Sr2ZnI6 [P-1] was studied in r2SCAN+rVV10, where its formation energy equals -1.50 eV/atom. Al2Mg2O5 [P-1] was studied in r2SCAN, where its formation energy equals -3.16 eV/atom.